First-principles data

Within optB88-vdW, tetragonal La4HfAs5 (100) (#79) (t_film = 4.7 Å) is found to have a work function Φ of 3.01 eV.
L12 VCo3 (311) (t_film = 6.3 Å) was studied in r2SCAN meta-GGA (remark: doubtful), where its work function Φ equals 4.33 eV.